Computed values

Within HSE06, H_i in the interfacial region of GeO$_{2}$ on Ge(001) (depth of 0.3 Å in amorphous GeO$_{2}$ from interface 1, 1 O neighbor(s) in charge state +1, 1 Ge neighbor(s) in charge state -1) (remark: one site in one model; one charge is only metastable; includes a wider rearrangement of the stack; the H stays a proton, with its electrons on the stack's own atoms; not converged with the cell's size; this method missed its lab check; includes rebonding) is found to have a vertical trap level E$_{T}$ − E$_{V}$(Ge) for charge 0 → +1 of -0.04 eV, an ionic relaxation energy in charge state +1 after a vertical transition from charge state 0 of 1.24 eV and a ΔQ between the relaxed geometries of charge states +1 and 0 of 28.5 amu^½ Å.